Computed values

According to PBEsol on HSE06 geometries, Au at a substitutional site paired with N at a substitutional site (AuSi–NSi) in diamond cubic silicon (charge +1, spin 1/2, about C1 symmetry, nucleus: Si with 4 Si at 2.35 to 2.36 Å, 3.76 Å from the atom with the most spin) (remark: the isotropic part lacks core polarization) has a ²⁹Si Fermi contact term of -16.1 MHz and a silicon-29 dipolar hyperfine coupling constant (A∥ − A_iso)/2 of -4.30 MHz.